Relaxed structures from a DFT study of Sn on Si's site at the Frank partial of vacancy type in Si (Fd-3m)

They can include metastable forms and reference structures, such as a clean host or a free molecule. Learned potentials proposed many of the starting structures, and made any amorphous part.

The defect in the dipole's cell (Si615Sn), relaxed in r2SCAN:
616
Lattice="21.269 -20.057 -2.2998 19.0102 20.057 1.6686 0 0 15.3992" pbc="T T T"
Si 31.86 -7.045 -0.557
Si 34.038 -6.043 -0.59
Si 34.05 -3.648 -0.615
Si 29.591 -3.133 -0.612
Si 36.285 -2.786 -0.625
Si 23.001 -13.38 -0.362
Si 23.03 -11.028 -0.366
Si 29.711 -10.59 -0.448
Si 25.257 -10.153 -0.395
Si 25.29 -7.794 -0.394
Si 20.736 -7.297 -0.356
Si 27.481 -6.788 -0.433
Si 20.727 -4.99 -0.35
Si 27.511 -4.41 -0.418
Si 22.927 -4.213 -0.359
Si 18.591 -1.137 -0.364
Si 18.444 -17.275 -0.34
Si 20.716 -16.521 -0.348
Si 20.745 -14.171 -0.342
Si 16.189 -13.323 -0.304
Si 16.203 -10.961 -0.295
Si 18.483 -10.341 -0.33
Si 18.497 -8.023 -0.336
Si 14.019 -6.885 -0.295
Si 14.035 -4.551 -0.33
Si 16.34 -4.171 -0.343
Si 22.749 -1.934 -0.286
Si 11.765 -9.721 -0.196
Si 11.73 -7.332 -0.165
Si 24.857 -1.114 -0.211
Si 7.364 -6.054 -0.086
Si 24.832 1.151 -0.113
Si 7.398 -3.633 -0.045
Si 9.666 -2.886 -0.049
Si 2.824 -0.376 0.04
Si 27.11 1.382 0.043
Si 7.316 0.446 0.127
Si 9.55 -0.346 0.24
Si 30.736 0.363 1.079
Si 32.971 -0.425 1.19
Si 30.735 -3.88 1.319
Si 32.916 -2.862 1.307
Si 13.176 -1.372 1.275
Si 39.707 -0.374 1.302
Si 37.46 0.398 1.277
Si 30.721 -6.312 1.369
Si 15.453 -1.138 1.435
Si 30.623 2.902 1.368
Si 32.891 3.652 1.363
Si 32.925 6.071 1.405
Si 26.371 -13.25 1.536
Si 26.397 -10.874 1.524
Si 28.576 -9.873 1.484
Si 28.615 -7.483 1.479
Si 24.124 -7.133 1.539
Si 26.311 -3.856 1.531
Si 15.426 1.127 1.532
Si 28.559 7.345 1.484
Si 28.529 9.733 1.516
Si 21.888 10.304 1.509
Si 21.866 -17.284 1.575
Si 24.124 -16.485 1.568
Si 17.323 -14.124 1.612
Si 24.145 -14.122 1.559
Si 19.6 -13.421 1.587
Si 19.626 -11.082 1.59
Si 21.879 -10.312 1.564
Si 15.113 -10.098 1.637
Si 21.898 -7.98 1.564
Si 15.108 -7.754 1.625
Si 17.396 -7.243 1.592
Si 17.416 -4.945 1.582
Si 24.122 -4.806 1.555
Si 19.634 -4.226 1.578
Si 12.966 -3.659 1.593
Si 19.603 -1.92 1.571
Si 21.744 -1.148 1.634
Si 17.534 1.948 1.608
Si 26.252 4.563 1.649
Si 26.27 6.897 1.613
Si 21.801 8.004 1.633
Si 24.131 10.977 1.59
Si 24.099 13.343 1.62
Si 19.528 14.224 1.643
Si 12.841 -10.651 1.71
Si 26.066 -1.57 1.719
Si 21.693 1.152 1.685
Si 17.355 4.227 1.681
Si 23.947 4.183 1.664
Si 12.769 4.422 1.738
Si 19.556 5.007 1.672
Si 19.545 7.315 1.676
Si 14.984 7.806 1.713
Si 14.989 10.167 1.699
Si 17.204 11.043 1.663
Si 17.28 13.398 1.684
Si 19.558 16.565 1.65
Si 21.842 17.298 1.658
Si 8.416 -7.002 1.823
Si 10.66 -6.373 1.785
Si 10.663 -3.953 1.835
Si 23.836 1.915 1.791
Si 12.795 6.801 1.752
Si 10.56 10.606 1.767
Si 4 -3.525 1.909
Si 6.265 -2.785 1.898
Si 3.998 2.804 1.943
Si 10.69 3.148 1.931
Si 6.232 3.666 1.934
Si 6.241 6.06 1.908
Si 8.418 7.062 1.876
Si 6.205 -0.376 2.029
Si 27.681 0.133 2.025
Si 3.964 0.411 1.978
Si 10.566 0.682 2.222
Si 29.719 -0.667 2.947
Si 12.601 -0.127 3.144
Si 34.086 0.405 3.14
Si 34.05 -3.648 3.235
Si 29.591 -3.133 3.237
Si 36.285 -2.786 3.226
Si 36.323 -0.392 3.191
Si 31.86 -7.046 3.293
Si 34.038 -6.043 3.261
Si 34.035 2.819 3.271
Si 36.304 3.57 3.26
Si 29.624 3.968 3.335
Si 31.871 7.017 3.346
Si 29.712 -10.59 3.402
Si 27.481 -6.787 3.416
Si 27.51 -4.409 3.431
Si 16.449 -1.901 3.381
Si 29.628 6.387 3.384
Si 18.443 -17.273 3.51
Si 20.716 -16.521 3.502
Si 20.745 -14.171 3.507
Si 23.001 -13.38 3.487
Si 16.189 -13.324 3.545
Si 23.03 -11.028 3.484
Si 18.483 -10.341 3.52
Si 25.257 -10.153 3.455
Si 18.497 -8.023 3.513
Si 25.29 -7.794 3.455
Si 20.736 -7.297 3.493
Si 20.727 -4.99 3.499
Si 14.035 -4.55 3.521
Si 16.34 -4.171 3.507
Si 22.927 -4.213 3.49
Si 18.591 -1.136 3.486
Si 18.539 1.164 3.538
Si 14.213 1.575 3.452
Si 25.183 7.765 3.544
Si 25.18 10.109 3.532
Si 27.452 10.665 3.46
Si 16.203 -10.962 3.554
Si 14.019 -6.884 3.556
Si 22.749 -1.934 3.563
Si 24.857 -1.114 3.638
Si 20.681 1.938 3.601
Si 27.32 3.671 3.576
Si 13.96 3.857 3.64
Si 20.65 4.244 3.594
Si 16.147 4.8 3.616
Si 22.869 4.962 3.588
Si 16.135 7.12 3.632
Si 22.893 7.261 3.578
Si 18.354 7.958 3.607
Si 18.231 10.271 3.609
Si 13.873 10.889 3.646
Sn 20.648 11.089 3.577
Si 13.907 13.266 3.633
Si 20.688 13.609 3.582
Si 16.134 14.141 3.61
Si 22.985 14.177 3.557
Si 16.159 16.505 3.601
Si 18.417 17.306 3.594
Si 11.766 -9.72 3.653
Si 11.731 -7.332 3.685
Si 24.832 1.15 3.736
Si 11.663 7.497 3.692
Si 11.696 9.888 3.686
Si 7.363 -6.055 3.764
Si 7.397 -3.634 3.806
Si 9.666 -2.886 3.803
Si 9.558 6.328 3.8
Si 2.824 -0.376 3.892
Si 0.576 0.397 3.868
Si 27.109 1.383 3.892
Si 7.367 2.882 3.863
Si 9.548 3.897 3.851
Si 7.317 0.447 3.981
Si 9.55 -0.346 4.091
Si 30.736 0.363 4.928
Si 32.971 -0.425 5.04
Si 13.176 -1.371 5.128
Si 37.458 0.401 5.128
Si 30.721 -6.312 5.219
Si 30.735 -3.88 5.169
Si 32.916 -2.861 5.156
Si 39.705 -0.365 5.157
Si 30.623 2.902 5.217
Si 32.891 3.653 5.213
Si 28.576 -9.873 5.334
Si 28.615 -7.483 5.328
Si 15.453 -1.138 5.285
Si 32.925 6.071 5.254
Si 28.559 7.345 5.334
Si 21.867 -17.282 5.426
Si 24.124 -16.484 5.418
Si 24.145 -14.121 5.409
Si 19.599 -13.421 5.437
Si 26.371 -13.25 5.386
Si 19.626 -11.082 5.439
Si 26.397 -10.873 5.374
Si 21.879 -10.312 5.413
Si 21.898 -7.98 5.413
Si 17.396 -7.243 5.441
Si 24.124 -7.132 5.388
Si 17.417 -4.945 5.432
Si 24.122 -4.805 5.405
Si 19.634 -4.226 5.427
Si 26.311 -3.855 5.38
Si 12.967 -3.659 5.445
Si 19.603 -1.92 5.42
Si 15.426 1.127 5.382
Si 28.53 9.733 5.367
Si 17.323 -14.124 5.462
Si 15.113 -10.098 5.487
Si 15.108 -7.754 5.475
Si 21.744 -1.148 5.484
Si 21.693 1.152 5.535
Si 17.534 1.948 5.459
Si 17.354 4.227 5.53
Si 23.947 4.184 5.513
Si 26.252 4.563 5.5
Si 19.556 5.007 5.522
Si 26.27 6.897 5.465
Si 19.545 7.315 5.529
Si 21.801 8.003 5.53
Si 24.127 10.976 5.489
Si 24.098 13.342 5.476
Si 17.279 13.398 5.53
Si 19.528 14.224 5.53
Si 19.559 16.565 5.532
Si 21.842 17.298 5.511
Si 12.841 -10.652 5.56
Si 10.661 -6.373 5.636
Si 26.065 -1.57 5.568
Si 23.836 1.914 5.639
Si 12.769 4.422 5.591
Si 12.795 6.8 5.606
Si 14.983 7.805 5.567
Si 14.989 10.167 5.582
Si 21.887 10.303 5.638
Si 10.561 10.605 5.618
Si 17.203 11.043 5.562
Si 8.419 -7.003 5.673
Si 10.664 -3.953 5.686
Si 6.252 -2.801 5.748
Si 8.418 7.061 5.727
Si 3.982 -3.55 5.759
Si 3.963 0.411 5.829
Si 3.998 2.804 5.793
Si 10.689 3.148 5.784
Si 6.232 3.666 5.785
Si 6.241 6.061 5.759
Si 6.199 -0.387 5.878
Si 27.681 0.133 5.875
Si 10.566 0.682 6.072
Si 29.718 -0.666 6.796
Si 36.322 -0.392 7.041
Si 12.603 -0.12 6.995
Si 34.086 0.405 6.99
Si 31.86 -7.045 7.144
Si 34.038 -6.042 7.112
Si 34.049 -3.647 7.086
Si 29.59 -3.133 7.087
Si 36.284 -2.786 7.077
Si 34.035 2.818 7.12
Si 36.304 3.57 7.11
Si 16.449 -1.902 7.231
Si 29.624 3.967 7.184
Si 29.629 6.387 7.234
Si 31.872 7.017 7.196
Si 23 -13.379 7.337
Si 23.029 -11.027 7.333
Si 29.708 -10.59 7.255
Si 25.255 -10.153 7.304
Si 25.29 -7.793 7.305
Si 20.736 -7.296 7.343
Si 27.48 -6.787 7.265
Si 20.727 -4.99 7.349
Si 27.51 -4.41 7.28
Si 22.927 -4.213 7.34
Si 18.591 -1.137 7.336
Si 14.218 1.583 7.302
Si 27.472 10.664 7.32
Si 18.444 -17.276 7.359
Si 20.716 -16.519 7.352
Si 20.745 -14.169 7.357
Si 16.189 -13.323 7.395
Si 16.205 -10.961 7.403
Si 18.485 -10.341 7.369
Si 18.498 -8.022 7.363
Si 14.02 -6.885 7.406
Si 14.036 -4.551 7.371
Si 16.34 -4.171 7.357
Si 22.749 -1.934 7.413
Si 18.538 1.162 7.388
Si 27.321 3.671 7.426
Si 20.65 4.24 7.444
Si 22.876 4.938 7.449
Si 22.899 7.229 7.444
Si 25.183 7.765 7.397
Si 25.207 10.111 7.398
Si 20.689 13.439 7.431
Si 22.965 14.143 7.409
Si 11.773 -9.721 7.507
Si 11.732 -7.332 7.535
Si 24.857 -1.113 7.487
Si 20.68 1.935 7.451
Si 13.971 3.869 7.49
Si 16.16 4.819 7.466
Si 16.155 7.146 7.482
Si 11.66 7.496 7.543
Si 18.382 7.992 7.459
Si 11.686 9.886 7.543
Si 18.401 10.324 7.456
Si 13.859 10.889 7.508
Si 20.66 11.097 7.468
Si 13.907 13.267 7.485
Si 16.137 14.14 7.46
Si 16.158 16.505 7.452
Si 18.411 17.32 7.454
Si 7.364 -6.057 7.614
Si 24.831 1.152 7.585
Si 7.396 -3.637 7.656
Si 9.664 -2.887 7.652
Si 2.823 -0.379 7.741
Si 0.578 0.399 7.719
Si 27.109 1.382 7.742
Si 7.366 2.878 7.713
Si 9.546 3.896 7.702
Si 9.556 6.327 7.652
Si 7.314 0.441 7.829
Si 9.549 -0.348 7.94
Si 30.736 0.363 8.778
Si 32.97 -0.424 8.889
Si 30.733 -3.879 9.018
Si 32.914 -2.861 9.006
Si 13.176 -1.369 8.977
Si 39.707 -0.377 9.001
Si 37.461 0.397 8.977
Si 30.719 -6.311 9.069
Si 15.454 -1.138 9.135
Si 30.624 2.902 9.067
Si 32.892 3.652 9.062
Si 32.926 6.071 9.104
Si 26.37 -13.25 9.235
Si 26.393 -10.873 9.223
Si 28.57 -9.872 9.183
Si 28.613 -7.482 9.178
Si 24.124 -7.133 9.238
Si 26.311 -3.857 9.229
Si 15.427 1.127 9.232
Si 28.561 7.343 9.185
Si 28.54 9.731 9.223
Si 21.866 -17.282 9.273
Si 24.123 -16.484 9.267
Si 17.323 -14.124 9.311
Si 24.144 -14.121 9.259
Si 19.6 -13.421 9.287
Si 19.626 -11.082 9.289
Si 21.879 -10.312 9.263
Si 15.119 -10.098 9.337
Si 21.898 -7.98 9.263
Si 15.109 -7.754 9.325
Si 17.397 -7.243 9.291
Si 17.417 -4.945 9.282
Si 24.122 -4.806 9.255
Si 19.635 -4.227 9.278
Si 12.967 -3.657 9.294
Si 19.603 -1.921 9.271
Si 21.745 -1.149 9.334
Si 17.534 1.949 9.308
Si 26.272 6.896 9.315
Si 24.089 10.976 9.317
Si 24.1 13.339 9.324
Si 12.85 -10.653 9.41
Si 26.066 -1.571 9.416
Si 21.693 1.151 9.385
Si 17.356 4.228 9.381
Si 23.952 4.172 9.371
Si 12.772 4.424 9.44
Si 26.255 4.562 9.351
Si 19.557 5.004 9.372
Si 19.548 7.311 9.378
Si 14.989 7.808 9.415
Si 21.789 8.034 9.358
Si 15.019 10.168 9.416
Si 21.805 10.355 9.369
Si 17.25 11.043 9.386
Si 17.283 13.396 9.381
Si 19.539 14.189 9.36
Si 19.567 16.54 9.366
Si 21.841 17.293 9.359
Si 8.418 -7.003 9.522
Si 10.661 -6.373 9.485
Si 10.663 -3.954 9.534
Si 23.838 1.905 9.494
Si 12.799 6.802 9.454
Si 10.555 10.606 9.472
Si 3.981 -3.552 9.608
Si 6.251 -2.803 9.598
Si 3.997 2.803 9.643
Si 10.691 3.148 9.632
Si 6.231 3.665 9.634
Si 6.24 6.06 9.608
Si 8.417 7.061 9.577
Si 6.198 -0.389 9.728
Si 27.682 0.132 9.724
Si 3.962 0.409 9.678
Si 10.566 0.682 9.922
Si 29.719 -0.667 10.646
Si 12.603 -0.12 10.844
Si 34.086 0.405 10.84
Si 34.049 -3.647 10.933
Si 29.59 -3.133 10.937
Si 36.284 -2.786 10.924
Si 36.322 -0.392 10.889
Si 31.86 -7.045 10.991
Si 34.038 -6.042 10.959
Si 34.035 2.818 10.97
Si 36.304 3.57 10.959
Si 29.627 3.965 11.034
Si 31.874 7.016 11.046
Si 29.707 -10.59 11.099
Si 27.48 -6.787 11.116
Si 27.51 -4.409 11.131
Si 16.45 -1.901 11.081
Si 29.631 6.384 11.083
Si 18.442 -17.273 11.209
Si 20.716 -16.521 11.201
Si 20.745 -14.171 11.207
Si 23 -13.38 11.187
Si 16.19 -13.324 11.245
Si 23.029 -11.028 11.184
Si 18.485 -10.341 11.22
Si 25.256 -10.153 11.155
Si 18.498 -8.023 11.213
Si 25.29 -7.793 11.155
Si 20.736 -7.297 11.193
Si 20.727 -4.991 11.199
Si 14.036 -4.55 11.22
Si 16.34 -4.171 11.206
Si 22.927 -4.214 11.19
Si 18.591 -1.136 11.186
Si 18.539 1.163 11.237
Si 14.218 1.584 11.152
Si 25.18 7.767 11.244
Si 25.181 10.112 11.232
Si 27.455 10.664 11.159
Si 16.205 -10.962 11.255
Si 11.773 -9.721 11.349
Si 14.02 -6.884 11.255
Si 22.749 -1.935 11.263
Si 24.86 -1.122 11.338
Si 20.681 1.935 11.3
Si 27.324 3.668 11.276
Si 13.972 3.87 11.339
Si 20.651 4.24 11.293
Si 16.161 4.821 11.315
Si 22.87 4.955 11.288
Si 16.157 7.148 11.332
Si 22.891 7.254 11.278
Si 18.385 7.995 11.307
Si 18.401 10.327 11.306
Si 13.88 10.889 11.346
Si 20.656 11.098 11.279
Si 13.91 13.266 11.333
Si 20.685 13.438 11.281
Si 16.138 14.138 11.309
Si 22.963 14.14 11.256
Si 16.16 16.502 11.3
Si 18.419 17.302 11.293
Si 11.732 -7.332 11.384
Si 24.835 1.141 11.436
Si 11.664 7.497 11.391
Si 11.699 9.888 11.386
Si 7.364 -6.057 11.463
Si 7.396 -3.637 11.505
Si 9.664 -2.887 11.501
Si 9.558 6.328 11.5
Si 2.823 -0.379 11.59
Si 0.577 0.399 11.563
Si 27.111 1.38 11.592
Si 7.367 2.878 11.562
Si 9.547 3.896 11.55
Si 7.314 0.441 11.678
Si 9.549 -0.347 11.79
Si 30.736 0.362 12.628
Si 32.971 -0.425 12.739
Si 13.177 -1.369 12.826
Si 39.704 -0.365 12.846
Si 37.458 0.401 12.826
Si 30.72 -6.312 12.918
Si 30.735 -3.88 12.868
Si 32.916 -2.862 12.856
Si 30.624 2.901 12.918
Si 32.892 3.652 12.913
Si 28.575 -9.872 13.032
Si 28.615 -7.482 13.028
Si 15.454 -1.138 12.985
Si 32.926 6.071 12.955
Si 28.561 7.343 13.032
Si 21.866 -17.284 13.124
Si 24.123 -16.485 13.117
Si 24.144 -14.122 13.109
Si 19.6 -13.421 13.137
Si 26.371 -13.25 13.085
Si 19.627 -11.083 13.14
Si 26.397 -10.873 13.073
Si 21.879 -10.312 13.114
Si 21.898 -7.98 13.113
Si 17.396 -7.243 13.141
Si 24.124 -7.133 13.088
Si 17.416 -4.946 13.132
Si 24.122 -4.806 13.105
Si 19.634 -4.227 13.127
Si 26.312 -3.857 13.081
Si 12.967 -3.657 13.143
Si 19.603 -1.921 13.12
Si 15.427 1.128 13.082
Si 28.54 9.731 13.059
Si 17.323 -14.124 13.162
Si 15.113 -10.099 13.187
Si 15.108 -7.754 13.174
Si 21.744 -1.149 13.184
Si 21.692 1.151 13.235
Si 17.534 1.949 13.158
Si 17.356 4.228 13.23
Si 23.952 4.171 13.205
Si 26.255 4.562 13.198
Si 19.557 5.004 13.221
Si 26.272 6.896 13.161
Si 19.548 7.311 13.226
Si 21.789 8.034 13.205
Si 21.805 10.355 13.178
Si 17.249 11.043 13.237
Si 24.089 10.976 13.162
Si 24.1 13.339 13.171
Si 17.283 13.396 13.232
Si 19.539 14.189 13.212
Si 19.567 16.54 13.216
Si 21.841 17.293 13.208
Si 12.841 -10.652 13.259
Si 10.662 -6.372 13.334
Si 26.066 -1.572 13.27
Si 23.838 1.905 13.337
Si 12.772 4.424 13.288
Si 12.799 6.802 13.303
Si 14.989 7.809 13.264
Si 15.019 10.168 13.265
Si 10.554 10.606 13.312
Si 8.419 -7.003 13.371
Si 10.664 -3.953 13.384
Si 6.252 -2.801 13.447
Si 8.416 7.062 13.425
Si 3.981 -3.55 13.458
Si 3.962 0.411 13.527
Si 3.997 2.804 13.491
Si 10.692 3.149 13.481
Si 6.231 3.666 13.482
Si 6.24 6.06 13.457
Si 6.199 -0.387 13.578
Si 27.682 0.132 13.575
Si 10.567 0.682 13.771
Si 29.719 -0.667 14.497
Si 36.323 -0.392 14.739
Si 12.603 -0.121 14.693
Si 34.086 0.404 14.69
Si 34.035 2.818 14.821
Si 36.304 3.57 14.81
Si 16.449 -1.902 14.93
Si 29.624 3.967 14.884
Si 29.629 6.386 14.933
Si 31.872 7.016 14.896
Si 14.218 1.583 15.001
Si 27.472 10.664 14.998
Si 18.538 1.162 15.086
Si 27.321 3.67 15.125
Si 20.65 4.24 15.143
Si 22.876 4.938 15.126
Si 22.9 7.229 15.112
Si 25.184 7.765 15.091
Si 25.207 10.111 15.064
Si 20.66 11.098 15.089
Si 20.689 13.439 15.131
Si 22.965 14.143 15.103
Si 16.158 16.505 15.149
Si 18.411 17.32 15.132
Si 20.679 1.935 15.151
Si 13.971 3.869 15.189
Si 16.16 4.82 15.165
Si 16.155 7.147 15.181
Si 11.661 7.497 15.239
Si 18.383 7.993 15.154
Si 11.685 9.886 15.229
Si 18.402 10.324 15.157
Si 13.858 10.889 15.183
Si 13.906 13.267 15.181
Si 16.136 14.14 15.159
Si 9.556 6.328 15.349
Si 0.576 0.397 15.415
Si 7.367 2.882 15.41
Si 9.547 3.897 15.399
